The (Cl_O–Nb_Zr) defect complex in m-ZrO2 (charge -1, spin 1/2, on the O site with 3 Zr at a mean 2.09 Å, about C1 symmetry, nucleus: Cl with 1 Nb at 2.39 Å, 2 Zr at 2.45 to 2.61 Å and 3 O at 2.64 to 2.72 Å, part of the defect, 2.39 Å from the atom with the most spin) was studied in HSE06, where its eQV_zz/h for ³⁵Cl equals 11.3 MHz, its quadrupolar asymmetry parameter η_Q equals 0.80, its N↑ − N↓ in the atom's Voronoi cell equals 0.027 electrons, its local p-channel spin population (PAW-sphere projection) equals -0.004 electrons and its d-projected spin magnetization within the atom's PAW sphere equals 0.009 electrons.